With DFT-LDA, we obtain for Hf3Rh3SiGe2 in P-6 a density of states within about 0.4 eV of the Fermi level of 0.562 states/eV per atom.

Calculations on In3NPAs in P3m1 with DFT (PBE) yield a density of states within about 0.4 eV of the Fermi level of 0.114 states/eV per atom.

Calculations on Ti3Mo3Al2C4 in P3m1 with DFT (PBE) yield a density of states within about 0.4 eV of the Fermi level of 0.436 states/eV per atom.

With r2SCAN meta-GGA, we obtain for MgW in Cmmm (-1% biaxial strain in the (010) plane) a density of states within about 0.4 eV of the Fermi level of 0.528 states/eV per atom.

Calculations on the point defect Ge(Bi) in Ca3TiCBi2 in P-6m2 (1 out of 8) with r2SCAN meta-GGA yield a density of states within about 0.4 eV of the Fermi level of 0.568 states/eV per atom.

Calculations on Ge substituting for Si in ZnSiSb2 in R3m (1 in 13) with AM05 yield a density of states within about 0.4 eV of the Fermi level of 0.225 states/eV per atom.

Calculations on the point defect Pb(Hf) in AlB2-type HfB2 in P6/mmm (dopant: Pb, 12.5%) with DFT (PBE) yield a density of states within about 0.4 eV of the Fermi level of 0.136 states/eV per atom.

Calculations on NbWO4 in P21/c with WC yield a density of states within about 0.4 eV of the Fermi level of 0.927 states/eV per atom.

With PBE+D3(BJ), we obtain for TiSnS4 in Cm a density of states within about 0.4 eV of the Fermi level of 0.197 states/eV per atom.

With r2SCAN meta-GGA, we obtain for the point defect V(Al)× (site 1 of 3) in WAl5 in P6322 (periodic cell with 48 atoms) a density of states within about 0.4 eV of the Fermi level of 0.202 states/eV per atom.

Calculations on the point defect Si(As) (8-fold site) in CsCu4As3 in P4/mmm (1 out of 12) with DFT (PBE) yield a density of states within about 0.4 eV of the Fermi level of 0.481 states/eV per atom.

With DFT (PBE), we obtain for NaTi2O4 in Fd-3m a density of states within about 0.4 eV of the Fermi level of 0.350 states/eV per atom.